DFT results

Crystal, Space group, Case, Method, Remark, Result
CH₃-terminated amorphous SiO₂ (4.1 Si-CH₃ nm⁻²), -, "O atom (in a molecule with no bond to the surface; bonded to H and S; donating an H bond to O) of intact adsorbed MeSO3H, at a coverage of 0.69/nm²", r2SCAN on r2SCAN+rVV10 geometries, "one small patch, and a learned potential made the glass", "Bader atomic charge q(O) in the electronic ground state -1.31 e; Q_Bader of O (final state, incl. core-hole charge) -0.96 e; screening electrons gained by the adsorbate with the core hole (Bader count, which overstates charge transfer) 0.10"
rutile germanium oxide, -, "F substituting for O (F_O), charge +1, atom: O with 3 Ge at 1.86 to 1.95 Å and 1 F at 2.40 Å, 2.4 Å from the defect", DFT-r2SCAN, -, ground-state q_Bader(O) -1.27 e; shift in the QTAIM atomic charge of O from its value in the defect-free crystal 0.02 e
monoclinic hafnium dioxide, -, "Au substituting for Hf (Au_Hf), charge -3, atom: O with 3 Hf at 2.04 to 2.15 Å, 2.4 Å from the defect", DFT-r2SCAN, -, ground-state q_Bader(O) -1.31 e; shift in the QTAIM atomic charge of O from its value in the defect-free crystal 0.04 e
α-Al2O3, R-3c, "Te on O's site, charge 0, atom: O with 4 Al at 1.80 to 2.25 Å, 2.8 Å from the defect", DFT-r2SCAN, -, ground-state q_Bader(O) -1.67 e; shift in the QTAIM atomic charge of O from its value in the defect-free crystal 0.00 e
amorphous InGaZnO₄ with 6.9 OH groups/nm², -, "surface O atom (bonded to Ga, and to Si of the adsorbate; level with the adsorbate-free surface's top heavy atom) beside the adsorbed product of the step O-SiH3* + H2O → O-SiH2(OH)* + H2 (earlier: SiH3(NiPr2) binds at O-H and loses NiPr2 as HNiPr2), at a coverage of 0.86/nm²", r2SCAN on r2SCAN+rVV10 geometries, "one small patch, and a learned potential made the glass; the surface is metastable, as it has a lower form; the product may have lower forms", "Bader atomic charge q(O) in the electronic ground state -1.47 e; Q_Bader of O (final state, incl. core-hole charge) -0.83 e"
cubic CdTe (cadmium(II) telluride), No. 216, "O_Te at the ISF on the (111) plane, net charge 0 e", DFT-r2SCAN, -, "net atomic charge of O from Bader analysis, site nearest the fault plane -1.20 e; nearest-neighbor distance of O on the site nearest the fault plane 2.286 angstrom; Bader charge of O far from the fault -1.19 e; shortest bond length of O in the bulk-like region away from the fault 2.285 angstrom; ΔV_rel at a site remote from the fault plane -52.9 Å3"
"bare tetragonal SrTiO3(001), SrO-ended", -, surface O atom (bonded to Ti and 4 Sr; level with the surface's top heavy atom; one of 8 alike), r2SCAN on r2SCAN+rVV10 geometries, the real surface's full reconstruction is left out, "Bader atomic charge q(O) in the electronic ground state -1.38 e; Q_Bader of O (final state, incl. core-hole charge) -0.83 e"
clean Rh(111), -, "O atom (bonded to 2 O, and to Rh of the surface) of intact adsorbed O3, at a coverage of 1.01/nm²", r2SCAN on r2SCAN+rVV10 geometries, "at best metastable, as a reacted form is lower", "Bader atomic charge q(O) in the electronic ground state -0.10 e; Q_Bader of O (final state, incl. core-hole charge) -0.11 e; screening electrons gained by the adsorbate with the core hole (Bader count, which overstates charge transfer) 0.86"
hydroxylated (1̄11) face of monoclinic-phase ZrO₂ bearing 4.5 bridging OH groups per square nanometer, -, "O atom (bonded to Ru; accepting an H bond from O; one of 2 alike) of intact adsorbed RuO4, at a coverage of 0.75/nm²", r2SCAN on r2SCAN+rVV10 geometries, "a bond of the surface opens; less sure, as electrons probably drifted into a level that the hole pulls down", "Q_Bader of O (final state, incl. core-hole charge) -0.48 e; screening electrons gained by the adsorbate with the core hole (Bader count, which overstates charge transfer) 0.57"